Simulation summary

DFT (PBE) run on ZnCdTi2C2Se2 [Pmm2], 2:2 superlattice finished: mean interatomic distance between zinc and its 2 nearest neighbouring atoms = 2.036 Å